optB88-vdW//rev-vdW-DF2 gives atomic Ir adsorbed on Ir(111) precovered with 3.9 C per nm² (1.03 nm² cell) (remark: the same calculation in rev-vdW-DF2 missed its lab check on clean surfaces; the search may have missed a lower arrangement of the layer) a ΔE_form vs. Ir(s) of 1.63 eV and a weakening of adsorption relative to the clean surface (positive if weaker) of -0.10 eV.
rev-vdW-DF2 predicts that adsorbed SiH2 on Ru(10-15) (remark: this method missed its lab check; some starts fell apart, so it may be short-lived) has a formation energy referenced to gas-phase SiH4 and H2 of -2.24 eV.
rev-vdW-DF2 gives ring-C5 adsorbed on Rh(111) (ring-C5: a ring of bare carbon atoms) (remark: this method missed its lab check) a formation energy referenced to gas-phase CH4 and H2 of 10.11 eV.
r2SCAN+rVV10//rev-vdW-DF2 gives ScCpCl adsorbed on Sc/Si-terminated ScSi(010) (axes c < a < b) (remark: the same calculation in rev-vdW-DF2 missed its lab check; the program warned about an electronic state) a formation energy relative to Sc(s), CH4(g), HCl(g) and H2(g) of 1.59 eV.
HSE06 predicts that amorphous indium zinc oxide (5:1 In:Zn) with one O replaced by N (O position with first-shell Zn at 1.86, 1.98 Å and In at 2.04 Å in the undefected host, E_F at the CB minimum, (1/2)N2 and (1/2)O2 as energy references) (remark: a learned potential made the glass; not checked against measurements, and a related check on crystals missed; a single hole may be bound too weakly; one site in one model) has a formation energy in charge state 0 of 4.37 eV.
RPBE//rev-vdW-DF2 gives the Al-terminated Al3Ta(110) surface with adsorbed Al(N(CH3)2)Cl (remark: the same calculation in rev-vdW-DF2 missed its lab check) an energy of formation from Al(s), CH4(g), NH3(g), HCl(g) and H2(g) of 0.20 eV.
HSE06 predicts that an O vacancy near the SiO2/Si0.75Ge0.25(001) interface, with Si0.75Ge0.25 strained to Si (a-SiO2, distance to interface 2: 4.5 Å, site coordination: 2 Si, E_F = E_VBM(Si0.75Ge0.25), reference: O2 molecule) (remark: one site in one model; not converged with the cell's size; not checked against measurements) has a defect formation energy in charge state +2 of 8.00 eV.
PBEsol on r2SCAN geometries gives nickel vacancy in amorphous Zr61Ni39 (sample mean, one value per site) (remark: not checked against measurements; a learned potential made the glass; only 2 sites gave a value; sites were chosen for an easy hop of the host's atom) a vacancy formation energy relative to bulk Ni of 1.54 eV.